Simulation summary

HfNiBC in P4/nmm, tetragonal
functional: r2SCAN meta-GGA
number of electrons in occupied 2p states per C atom: 3.4
centroid of the occupied C 2p PDOS (E$_F$ = 0): -4.50 eV

LaBi$_3$Cr$_4$O$_{12}$ in Pm, monoclinic
functional: r2SCAN+U
number of electrons in occupied 6p states per Bi atom: 1.3
centre of gravity of the occupied Bi 6p states with respect to the top of the valence band: -4.54 eV
number of electrons in occupied 3d states per Cr atom: 4.1
centre of gravity of the occupied Cr 3d states with respect to the top of the valence band: -2.50 eV
number of electrons in occupied 2p states per O atom: 5.0
centre of gravity of the occupied O 2p states with respect to the top of the valence band: -3.45 eV

Ag2MnGaS4 in I-4
functional: r2SCAN meta-GGA
number of electrons in occupied 4d states per Ag atom: 9.8
centroid of the occupied Ag 4d PDOS (E$_F$ = 0): -3.39 eV
number of electrons in occupied 3d states per Mn atom: 5.3
centroid of the occupied Mn 3d PDOS (E$_F$ = 0): -2.85 eV
number of electrons in occupied 4s states per Ga atom: 1.0
centroid of the occupied Ga 4s PDOS (E$_F$ = 0): -8.43 eV

Ba$_3$La$_2$PuTe$_6$ in C2/m, monoclinic
functional: r2SCAN+rVV10
number of electrons in occupied 5p states per Ba atom: 6.0
centroid of the occupied Ba 5p PDOS (E$_F$ = 0): -14.58 eV
number of electrons in occupied 5d states per La atom: 2.1
number of electrons in occupied 4f states per La atom: 0.2
centroid of the occupied La 4f PDOS (E$_F$ = 0): -2.52 eV
number of electrons in occupied 6d states per Pu atom: 2.0

TaNi3 in Pmmn
functional: r2SCAN meta-GGA
number of electrons in occupied 5d states per Ta atom: 4.1
centroid of the occupied Ta 5d PDOS (E$_F$ = 0): -3.33 eV
number of electrons in occupied 3d states per Ni atom: 8.8
centroid of the occupied Ni 3d PDOS (E$_F$ = 0): -2.27 eV

Li6WP4 in P63mc
functional: r2SCAN meta-GGA
number of electrons in occupied 5d states per W atom: 5.0
centre of gravity of the occupied W 5d states with respect to the top of the valence band: -2.92 eV
number of electrons in occupied 3p states per P atom: 4.3
centre of gravity of the occupied P 3p states with respect to the top of the valence band: -2.02 eV

CuAu-ordered Ga$_2$AsP in P$\bar{4}$m2, tetragonal
functional: r2SCAN meta-GGA
number of electrons in occupied 4s states per Ga atom: 1.0
centre of gravity of the occupied Ga 4s states with respect to the top of the valence band: -7.13 eV
number of electrons in occupied 4p states per Ga atom: 1.9
number of electrons in occupied 4s states per As atom: 1.4
centre of gravity of the occupied As 4s states with respect to the top of the valence band: -10.95 eV
number of electrons in occupied 4p states per As atom: 3.6

Y2Ni3RhGa4 in P-4m2
functional: r2SCAN meta-GGA
number of electrons in occupied 4d states per Y atom: 2.0
centroid of the occupied Y 4d PDOS (E$_F$ = 0): -2.60 eV
number of electrons in occupied 3d states per Ni atom: 8.9
centroid of the occupied Ni 3d PDOS (E$_F$ = 0): -1.91 eV
number of electrons in occupied 4d states per Rh atom: 8.4
centroid of the occupied Rh 4d PDOS (E$_F$ = 0): -2.69 eV

HfAu$_4$Ga in Cmmm, orthorhombic
functional: r2SCAN meta-GGA
number of electrons in occupied 4p states per Ga atom: 2.5
centroid of the occupied Ga 4p PDOS (E$_F$ = 0): -4.57 eV

KNa$_3$MoO$_5$ in C2/m, monoclinic
functional: r2SCAN meta-GGA
number of electrons in occupied 3p states per K atom: 6.0
centre of gravity of the occupied K 3p states with respect to the top of the valence band: -11.88 eV
number of electrons in occupied 4d states per Mo atom: 3.4
centre of gravity of the occupied Mo 4d states with respect to the top of the valence band: -3.82 eV
number of electrons in occupied 2p states per O atom: 5.0
centre of gravity of the occupied O 2p states with respect to the top of the valence band: -1.76 eV

SrY$_4$S$_6$ in Cmcm, orthorhombic
functional: r2SCAN meta-GGA
number of electrons in occupied 4d states per Y atom: 2.0
number of electrons in occupied 3p states per S atom: 4.8
centroid of the occupied S 3p PDOS (E$_F$ = 0): -4.56 eV

RaPb2S3 in Immm
functional: r2SCAN+rVV10
number of electrons in occupied 6s states per Pb atom: 2.0
centre of gravity of the occupied Pb 6s states with respect to the top of the valence band: -6.99 eV
number of electrons in occupied 6p states per Pb atom: 1.6
number of electrons in occupied 3p states per S atom: 4.9
centre of gravity of the occupied S 3p states with respect to the top of the valence band: -1.84 eV